Calculated properties

At the DFT-r2SCAN level, CaPdBi(101) surface [Pnma, #62] (remark: on (101), S next to Ca and Pd, H to Pd) shows an energy of H2S's fragments side by side in r2SCAN of -1.59 eV. At the DFT-r2SCAN level, La6Mg23Sb [Fm-3m, #225] shows a density of 3.16 g/cm³, an energy above competing phases of -7 meV/atom, a cohesive energy of 2.41 eV/atom and a states at Fermi level of 0.63 per eV per atom. At the r2SCAN+rVV10 level, GaAl2Sb3 [Cc, #9] shows a density of 4.67 g/cm³, an energy above competing phases of 3 meV/atom and a cohesive energy of 3.36 eV/atom. According to DFT-r2SCAN, Ba8TiW16O51(TeO3)7 [Cm, #8] has a net magnetic moment of 0.00 μB per atom. According to DFT-r2SCAN, interstitial Ne in Ba4AlSi3 [Pmm2] has a binding energy of one added Ne atom of -0.76 eV, a volume that one added Ne atom takes up of 17.4 Å³ and a change of the cell's net moment with one Ne atom added of -0.01 μB. According to DFT-r2SCAN, Cl in an interstitial position in Zr2AlC MAX phase (remark: with one Al atom pushed out of its site) has a volume that one added Cl atom takes up of 1.7 Å³. At the G0W0@r2SCAN level, TiNbSbO6 [P-1, #2] (start: r²SCAN) shows a least direct gap by G0W0 from r2SCAN of 3.95 eV and an excess of the least direct gap over the band gap by G0W0 from r2SCAN of 0.00 eV. According to DFT-HSE06, BeAl2SiN4 [I-42m, #121] has a theoretical least direct gap of 4.69 eV, a density of 3.26 g/cm³ and an energy above competing phases of 53 meV/atom.